Compound  Theory  Remark  Result
TaIr3/ZnTe(001) interface  r2SCAN with HSE06 band edges  this method failed its lab check  Schottky barrier to the conduction band 1.13 eV; Schottky barrier to the valence band 0.83 eV
amorphous Hf0.9Si0.1O1.71N0.19–GaN interface  dielectric-dependent PBE0  a learned potential made the glass  calculated band gap of the dielectric 5.466 eV
Sc2Pt/SiGe(110) interface  r2SCAN  -  energy per unit interface area 0.00 J m-2
In0.0625Al0.9375As/Al0.6875Ga0.3125As0.9375P0.0625 on GaAs(001)  HSE06 with spin–orbit coupling  -  conduction band discontinuity ΔEc (positive if higher in Al0.6875Ga0.3125As0.9375P0.0625) 0.126 eV; valence band discontinuity ΔEv (positive if higher in In0.0625Al0.9375As) -0.092 eV; calculated band gap Eg of In0.0625Al0.9375As 1.923 eV; calculated band gap Eg of Al0.6875Ga0.3125As0.9375P0.0625 1.957 eV
P63/mmc C(0001) on Fddd InOF(100)  r2SCAN+rVV10 with HSE06 band edges  this method failed a lab check: a barrier's change between two metals on one substrate  Schottky barrier to the conduction band 0.09 eV; Schottky barrier to the valence band 3.05 eV
P42/mnm MgSb2O6(100) on Cmce KO(010)  r2SCAN+rVV10  -  interface separation energy 0.69 J m-2; shortest interatomic distance across the interface 2.51 Å; interface dipole (ID) 3.92 eV
C49-TiSi2/diamond(110) interface  r2SCAN with HSE06 band edges  this method failed its lab check  Schottky barrier to the conduction band 4.23 eV; Schottky barrier to the valence band 1.07 eV
rhombohedral RbLuS2(10-14) on top of tetragonal AlGaAs2(100) [zincblende (110)]  r2SCAN+rVV10  -  interface separation energy 0.73 J m-2; shortest interatomic distance across the interface 2.33 Å; interface dipole (ID) -1.65 eV
trigonal CaMg2N2(0001) on top of rhombohedral KTbS2(0001)  r2SCAN+rVV10  -  interface separation energy 0.16 J m-2; shortest interatomic distance across the interface 2.93 Å; interface dipole (ID) 0.78 eV
WSeS on Mo0.5W0.5S2  r2SCAN+rVV10  -  Eb 17.74 meV Å⁻²; vertical distance between the layers 3.408 Å; interfacial dipole shift -0.015 eV
cubic Ca3SnO(110) on top of rhombohedral KErS2(10-14)  r2SCAN+rVV10  -  interface separation energy 0.57 J m-2; shortest interatomic distance across the interface 2.70 Å; interface dipole (ID) 0.05 eV
Ir2P/Ga2AsSb(001) interface  r2SCAN with HSE06 band edges  this method failed its lab check  Schottky barrier to the conduction band 0.18 eV; Schottky barrier to the valence band 0.23 eV